Calculated properties

Compound & Symmetry & Case & Theory & Remark & Density of states within about 0.4 eV of the Fermi level [states/eV per atom] \\
\hline
MgScCo$_{4}$B$_{4}$ & P4/mmm, #123 & neutral B vacancy (site 1 of 2), supercell size: 40 atoms & TM & doubtful: the average over energy may be far from the value at the Fermi level itself, and can even change the other way & 0.458 \\